Task: estimate the PBE0-D3(BJ)//ωB97X-D3(BJ) result for the gas-phase oxidative addition Ir(Me-amd)(CO) + SiH2Cl2 → Ir(Me-amd)(SiH2Cl)Cl(CO) (Me-amd: N,N'-dimethylacetamidinate) (remark: the same calculation in ωB97M-V missed its lab check on transition metals' reaction enthalpies).
Answer: 298 K reaction enthalpy -214.2 kJ/mol

Task: estimate the ωB97M-V/SMD//B3LYP-D4 with no outer waters result for the aqueous conversion of [Co(C6H4O7)(H2O)3]⁻ (octahedral, singlet, ligand bound by 1 alcohol O and 2 carboxyl O) to [Co(C6H5O7)(OH)(H2O)2]⁻ (octahedral, singlet, ligand bound by 1 alcohol O and 2 carboxyl O, protonated at carboxyl O) (balanced by liquid water; ligand, in any protonation state: citrate) (remark: not checked against measurements).
Answer: standard Gibbs free energy change at 25 °C 1.8 kJ/mol

Task: estimate the r²SCAN result for Cl at a vacancy of W near W on Si's site in W$_{5}$Si$_{3}$ [I4/mcm] (replacing one 8h Si atom) (remark: not checked against measurements).
Answer: formation energy relative to that of Cl on Si's site, at the 8h Si site -0.22 eV

Task: estimate the rev-vdW-DF2 result for the reaction CF3C(O)CHC(CF)O* → CF2C(O)CHC(CF)O* + F* on Al/Cu-terminated η2-CuAl(001) (axes b < c < a) (remark: not checked against measurements).
Answer: reaction energy E$_{rxn}$, non-interacting separate adsorbates -1.53 eV

Q: What does DD-PBE0 on HSE06 geometries give for the (Mg$_\text{Ga}$–Be$_\text{Ga}$) defect complex in α-GaN (charge -1, spin 1/2, about C1 symmetry, nucleus: Ga with 4 N at 1.94 to 1.96 Å, 3.44 Å from the atom with the most spin)?
A: The net spin within the atom's Voronoi cell is -0.002 electrons.

Q: What does GGA-PBEsol give for one Mn adatom on Si(111):H (one H on each surface Si) (with any surface reaction taken into account) (remark: the same calculation in r2SCAN+rVV10 missed its lab check; an atom lies within the surface; it reacts with the surface, and a lower structure may well be missing)?
A: The adsorption energy relative to the isolated gas-phase atom (positive = exothermic) is 2.96 eV.

Q: What does r2SCAN+rVV10//rev-vdW-DF2 give for Mo((CH3)3CN)2(N(CH3)2)2 adsorbed on Mo(110) precovered with 9.1 CO per nm² (A = 1.75 nm²) (remark: the same calculation in rev-vdW-DF2 missed its lab check on clean surfaces; it binds differently on the clean surface)?
A: The change in adsorbate binding energy from the clean surface (positive = weakened, negative = strengthened) is 3.83 eV.

Task: estimate the r²SCAN result for an O atom (bonded to 1 In and 2 Ga; 3.07 Å from the defect) at an O vacancy with one H 3.9 Å away (charge -1; as H on metal; the missing O was bonded to 1 In, 2 Ga and 1 Zn; the metals nearest to the vacant site are Zn at 1.5 Å, Ga at 1.8 Å, Ga at 2.1 Å, Zn at 2.6 Å and In at 3.6 Å) in amorphous In-Ga-Zn-O (In:Ga:Zn = 2:3:1) (remark: not checked against measurements; a learned potential made the glass; metals trap two of the electrons, and in HSE06 such forms are almost never as stable as charge +1; without the cell's charged background, about 0.2 eV higher per unit of positive charge; with the core hole its sign may differ).
Answer: initial-state ΔBE(O 1s) vs. the O mean in the defect-free film 0.14 eV and initial-state O 1s core-level binding energy shift relative to the same atom in the defect-free structure -0.10 eV

Task: estimate the r²SCAN result for an In atom (bonded to 6 O at 2.03 to 2.57 Å) in amorphous indium gallium oxide with an atomic In:Ga ratio of 2:1 (quenched structure 8, no defects) (remark: such values missed their lab check, which had only other elements; a learned potential made the glass).
Answer: ¹¹⁵In quadrupole coupling C_Q (eQV_zz/h) -388 MHz and EFG asymmetry parameter η 0.12

Task: estimate the r2SCAN+rVV10 result for the reaction O-Sb(OEt)2* + Se(SiMe3)2 → O-Sb(OEt)(Se(SiMe3))* + SiMe3(OEt) (ligand swap with a co-reactant; following O-H* + Sb(OEt)3 → O-Sb(OEt)2* + EtOH; the grafted Sb is bonded to one O of the surface) on α-cristobalite SiO2(101) with 4.9 single silanols per nm² (1.63 nm² cell).
Answer: ΔZPE‡ (transition state minus adsorbed state) -0.01 eV, change in the transition-state energy on including ZPE, versus separated reactants -0.01 eV, zero-point energy correction to the adsorption energy before reaction 0.00 eV and change in the reaction energy on including ZPE, for separated reactants going to separated products 0.01 eV

Q: What does HISS give for an O vacancy near the interface of SiO$_{2}$ on the polar faces of Al$_{0.25}$Ga$_{0.75}$N (3.6 Å into a-SiO$_{2}$ from interface 1, where SiO$_{2}$ meets the metal-polar (0001) face of Al$_{0.25}$Ga$_{0.75}$N, site with 2 bonds to Si) (remark: one site in one model; the same calculation in HSE06 missed its lab check)?
A: The (+2/+1) charge transition level above the VBM of Al$_{0.25}$Ga$_{0.75}$N is 2.99 eV and the (+1/0) charge transition level above the VBM of Al$_{0.25}$Ga$_{0.75}$N is 3.87 eV.

Task: estimate the HISS result for a P$_\text{Se}$ center in zinc-blende ZnSe (spin state with total moment 1 μB for defect charge 0 and 0 μB for defect charge -1) (remark: from an extrapolated curve; such values missed their lab check).
Answer: relaxation energy in charge state 0, from the equilibrium geometry of charge state -1 0.38 eV and S$_{HR}$ in charge state 0, from the geometry of charge state -1 22

Q: What does DD-r2SCAN give for the (v$_\text{Zn}$–F$_\text{O}$) defect complex in wurtzite ZnO (spin state with total moment 1 μB for defect charge 0 and 0 μB for defect charge -1)?
A: The (0/-) CTL above the VBM is 1.27 eV and the (0/-) CTL below the CBM is 2.08 eV.

Task: estimate the ωB97X-D3(BJ) result for the transition state of the gas-phase reaction CoCp2 + SiF(OSiH3)3 → CoCpF + Si(OSiH3)3(cyclo[CHCHCHCHCH]) (doublet path; second reactant: a molecular model of a fluoride; surface modeled: silica) (remark: spin-contaminated).
Answer: length of the Co-C bond being cleaved 2.13 Å, Mayer bond order of the breaking Co–C bond 1.07, length of the Si-F bond being cleaved 1.68 Å, Mayer bond order of the breaking Si–F bond 0.77, forming Co–F bond length 2.00 Å and Mayer bond order of the forming Co-F bond 0.27

Q: What does HSE give for Cu on Ga's site in zinc-blende GaAs [F-43m] (net spin 1 μB at charge -1 and 0 μB at charge -2) (remark: such values missed their lab check)?
A: The emission bandwidth at 0 K for electron capture by a center of charge -1 is 0.10 eV and the FWHM at 0 K of the luminescence from hole capture by a centre of charge -2 is 0.09 eV.

Q: What does LC-ωPBE-D3(BJ)/SMD//B3LYP-D4 give for the aqueous-phase reaction between HF and Si(OH)$_{3}$(Si(GeH$_{3}$)(SiH$_{3}$)$_{2}$) producing SiF(OH)$_{3}$ and SiH(GeH$_{3}$)(SiH$_{3}$)$_{2}$ (pure water as a continuum only, non-dissociated solutes at 1 mol/L) (remark: checked against only a few measurements; the continuum hydrates HF too weakly)?
A: The Gibbs free energy of reaction at 25 °C is -132.5 kJ/mol.

Q: What does r2SCAN+rVV10 give for antipolar orthorhombic Pbca Hf$_{0.25}$Zr$_{0.75}$O$_{2}$ with an aluminum cation fraction of 12.5% and a compensating oxygen-vacancy concentration of 3.12% of O sites (σ = 0, single SQS configuration, Zr$_{21}$Hf$_{7}$Al$_{4}$O$_{62}$)?
A: The effective coordination of Al atoms is 5.1, the average bond length of Al is 1.900 Å, the effective coordination of Zr atoms is 6.6, the average bond length of Zr is 2.146 Å, the effective coordination of Hf atoms is 6.6 and the average bond length of Hf is 2.113 Å.

Q: What does HSE06+rVV10 on r2SCAN+rVV10 geometries give for one Cd atom on free-standing monolayer 1H-MoSe2 with two neighbouring empty Se columns (remark: the same calculation in r2SCAN+rVV10 missed its lab check)?
A: The binding strength at the deepest site, measured from the isolated atom (positive if bound) is 1.30 eV, the transition-state energy relative to the isolated atom, for passage through the sheet is -0.24 eV, the most favourable site energy, adatom on the perfect sheet taken as zero is -1.04 eV and the energy at the through-sheet saddle point with respect to an adatom on the defect-free sheet is 0.02 eV.

Task: estimate the HSE06 on r2SCAN geometries result for a Zn atom (bonded to 4 O; 2.70 Å from the defect) at an O vacancy holding one H (charge +1; as H on metal; the missing O was bonded to 2 In and 2 Zn; nearest metals Zn at 1.9 Å, In at 2.2 Å, In at 2.3 Å, Zn at 2.7 Å and In at 3.8 Å) in amorphous indium zinc oxide with an atomic In:Zn ratio of 5:1 (remark: such values missed their lab check; a learned potential made the glass).
Answer: C_Q(⁶⁷Zn) 36.2 MHz

Q: What does optB88-vdW//rev-vdW-DF2 give for HCO* on Ir(111) bearing 2.5 pre-adsorbed N,N′-dimethylacetamidinate (Me-amd) ligands per nm² (1.61 nm² cell, Me-amd: N,N'-dimethylacetamidinate) (remark: the same calculation in rev-vdW-DF2 missed its lab check on clean surfaces)?
A: The E$_{form}$ (ref. CH$_{4}$(g), H$_{2}$O(g), H$_{2}$(g)) is 1.07 eV.

Q: What does HSE06 on r2SCAN geometries give for an O atom (bonded to 4 In; 3.31 Å from the defect) at an O vacancy holding two H (charge 0; as two H on metals; the missing O was bonded to 3 In and 1 Ga; nearest metals Ga at 2.1 Å, In at 2.2 Å, In at 2.2 Å, In at 2.3 Å and In at 3.6 Å) in amorphous indium gallium oxide with an atomic In:Ga ratio of 3:1 (remark: such values missed their lab check; a learned potential made the glass)?
A: The ¹⁷O quadrupole coupling constant (C_Q) is 2.72 MHz.

Q: What does HSE give for a C$_\text{Al}$ center in wurtzite AlN [P6$_{3}$mc] (spin state with total moment 1 μB for defect charge 0 and 0 μB for defect charge -1) (remark: such values missed their lab check)?
A: The FWHM at 0 K of the luminescence from hole capture by a centre of charge -1 is 0.82 eV.

Task: estimate the rev-vdW-DF2 result for subsurface interstitial F under the Si/Ti-terminated C54-TiSi$_{2}$(131) surface (axes a < b < c, the most weakly bound atom of an adsorbed layer of 9.5 F atoms/nm² (7 per cell), with the others left on the surface, most stable site up to 2.15 Å deep) (remark: metastable, as a structure with a displaced host atom lies over 1 eV lower).
Answer: height of F relative to the top atomic plane of the clean surface -1.44 Å, shortest F–Si distance 1.84 Å, shortest F–Ti distance 2.09 Å, distance d_F–F to the nearest neighbouring F of the overlayer 3.83 Å and Bader net atomic charge Q(F) -0.94 e

Q: What does TASK give for substitutional nitrogen (N_O) with additional hydrogen near the a-SiO$_{2}$/a-InGaZnO$_{4}$ heterointerface (d$_{int}$ = 6.5 Å (in a-InGaZnO$_{4}$, from interface #1)) (remark: one site in one model; a metastable level in HSE06; the glass itself may hold the carrier; the passivant doesn't stay bonded at the defect; includes a wider rearrangement of the stack; an unsure charge correction; the same calculation in HSE06 missed its lab check)?
A: The (+4/+3) charge transition level above the a-InGaZnO$_{4}$ VBM is 0.60 eV and the (+3/+2) charge transition level above the a-InGaZnO$_{4}$ VBM is 1.63 eV.